Calculated properties

Crystal  Symmetry  Method  Remark  Formation energy from the elements [eV/atom]
orthorhombic ZrTiPd  Cmcm  LDA  doubtful: it includes the strain energy of another functional's geometry  -0.43
orthorhombic Ga5N4As  Imm2  PET-MAD-S 1.6 (machine-learned potential)  -  -0.44
tetragonal W2MoSi  P42/mmc  HSE06  doubtful: it includes the strain energy of another functional's geometry  -0.14
monoclinic Li2BaCdSb2  C2/m  MS0  doubtful: it relaxed to a cell whose proportions differ from the given one's by over 8%  -0.70
InAl5N4As2  R3  r²SCAN  -  -0.82
rhombohedral AuCoO2  R-3m  PBEsol  -  -0.80
tetragonal CoNiGa2  P4/mmm  RPA@PBEsol  doubtful: it includes the strain energy of another functional's geometry  -0.30
YPt2Al3  P6/mmm  BLYP  -  -1.09
Co9Al2Ga  Immm  rev-vdW-DF2  doubtful: it includes the strain energy of another functional's geometry  -0.18
SbSeBr  R3m  RPA@r2SCAN  doubtful: it includes the strain energy of another functional's geometry  -0.46
tetragonal Sc4BiSb3Te4  I4mm  PET-OMat-S (machine-learned potential)  -  -0.78
cubic MgHfPd2  Fm-3m  r²SCAN  -  -0.71
tetragonal Ti3Cu2  I4/mmm  optPBE-vdW  -  -0.08
YCuTl5  P4/mmm  SevenNet-l3i5 (machine-learned potential)  -  -0.03
tetragonal Fr2NbSeBr5  I4mm  r2SCAN+D3(BJ)-ATM  -  -1.64
WC-type ZrSe  -  rev-vdW-DF2  -  -1.43